Computed values

Crystal & Case & Functional & Shortest bond from adsorbate S to surface Ni [Å] \\
\hline
SO2 on an initially clean (110) surface of NiAl & 1.08 intact molecules per nm² & rev-vdW-DF2 & 2.17 \\